compound  symmetry  system  method  remark  result
C₄H₁₀Cl₂N₁₀Zn  C2/c, No. 15  +1.2% biaxial strain in the (001) plane  ωB97X  -  theoretical bandgap 10.55 eV
Fe₃Rh₂PtNi₂ intermetallic  Cm, No. 8  -  DFT-HSE06  -  theoretical bandgap 0.00 eV
Ca₂MgCo₂ intermetallic  Immm, No. 71  on the lattice of Ca2MgRh2  BEEF-vdW  -  magnetic moment per atom 0.32 μ_B/atom
MgCu₂O₃ (magnesium copper oxide)  Pmmn, No. 59  +1% uniaxial strain along [100]  optPBE-vdW  doubtful: the average over energy may be far from the value at the Fermi level itself, and can even change the other way  mean density of states in a window of roughly ±0.4 eV centred on EF 0.389 states/eV per atom